| Formula | Space group | Functional | Conduction-band effective mass [m₀] |
|---|---|---|---|
| Ba₃YSb₃ | No. 15 | r2SCAN+rVV10 | 0.51 |
| C₆H₂O₂F₄ | No. 14 | r2SCAN+rVV10 | 0.61 |
| (C₄H₆O₂N₂)(C₄H₄O₄) | No. 2 | r2SCAN+rVV10 | 2.10 |
| Rh2WO6 | P42/mnm | HSE06 with spin–orbit coupling | 0.72 |
| Ca₂YSbO₆ | No. 7 | DFT (r2SCAN) | 0.53 |
| FrRbS2 | Imm2 | r2SCAN+rVV10 | 0.62 |
| C₁₂H₂₀O₅ | No. 5 | r2SCAN+rVV10 | 6.60 |
| LiCaNiF6 | P-31c | r2SCAN+U | 46.00 |
| Li₄CeY₃S₈ | No. 166 | DFT (r2SCAN) | 0.59 |
| Li₂MgBr₄ | No. 65 | DFT (r2SCAN) | 0.34 |
| Hg₂Cd₂ZnSe₅ | No. 119 | r2SCAN+rVV10 | 0.05 |
| Cs2MgSnBr6 | Fm-3m | r2SCAN+rVV10 | 0.36 |